First-principles data

When trigonal LaGaTeO6 in No. 163 is calculated with DFT-r2SCAN, the average phonon frequency of the La atoms is 119 cm-1, the average phonon frequency of the Ga atoms is 237 cm-1, the average phonon frequency of the Te atoms is 262 cm-1 and the average phonon frequency of the O atoms is 453 cm-1.
We ran DFT-r2SCAN on cubic Sr4Sb6O19 in No. 197 and found that its average phonon frequency of the Sr atoms is 121 cm-1, its average phonon frequency of the Sb atoms is 245 cm-1 and its average phonon frequency of the O atoms is 459 cm-1.